DFT results

Within r2SCAN on r2SCAN+rVV10 geometries, a surface W atom (bonded to H and 10 W, and to N of the adsorbate; 0.1 Å above the adsorbate-free surface's top heavy atom) beside reacted NH2 (split into NH (on W) and H (on W)) on bare W(110) (coverage 0.88 per nm²) (remark: other products may be lower) is found to have a Bader effective charge of tungsten in the ground state of 0.44 e and a Bader atomic charge q(W) in the core-hole final state, hole charge counted of -0.13 e.